First-principles data

BaHBr2 (P2/m), neutral Ba vacancy defect (16-fold site), 32 atoms per supercell, pure elements as reference
functional: SOGGA
remark: doubtful: it includes the strain energy of another functional's geometry
defect formation energy: 9.0 eV

Ga2AlBAs4 (P-42m), neutral B-on-As antisite, 64-atom cell, from the pure elements
functional: PET-OMat-S (machine-learned potential)
defect formation energy: 1.9 eV